First-principles data

| Formula | Space group | Functional | Average distance from the Li site to the atoms in its nearest-neighbour shell [Å] |
|---|---|---|---|
| Li4NiPdAs4 | C2/m | DFT-PBEsol | 3.026 |